[r2SCAN] ordered MgSe₀.₂₅Te₀.₇₅ (space group I4̄2m): volume = 31.7 A^3/atom
[rigid-ion Morse (force field)] Mg3Zn4O7 (space group R3m): elastic constant C44 = 29.71 GPa, Poisson's ratio ν_H in the Hill approximation = 0.385, longitudinal sound velocity v_l (polycrystalline) = 6.404 km s⁻¹, polycrystalline transverse sound velocity = 2.770 km s⁻¹, Debye temperature from elastic wave velocities = 408.7 K
[HSEsol+SOC] TiVZn4 (space group P4/mmm): mean density of states in a window of roughly ±0.2 eV centred on E_F = 0.393 states/eV per atom
[GFN1-xTB (tight binding)] Pb4MgTeSe4 (space group I4/m) (remark: without LO-TO splitting): highest Γ-point phonon frequency = 188 cm⁻¹
[MACE-MPA-0 (machine-learned potential)] Cu2STe (space group P-4m2): G_H = 15.24 GPa, VRH Young's modulus = 42.21 GPa, elastic constant C11 = 74.81 GPa, elastic constant C12 = 45.62 GPa, elastic constant C13 = 56.85 GPa, elastic constant C33 = 86.93 GPa
[PET-OMat-S (machine-learned potential)] In2SnS (space group I-42d), +1.5% biaxial strain in the (001) plane (remark: without LO-TO splitting): highest Γ-point phonon frequency = 205 cm⁻¹
[PET-OMAD-S (machine-learned potential)] ZnRh₂Ta (space group I4/mmm): volume = 14.3 A^3/atom
[PET-MAD-S 1.6 (machine-learned potential)] ordered SiTe₀.₅S₁.₅ (space group C2): bulk modulus B_0 = 28 GPa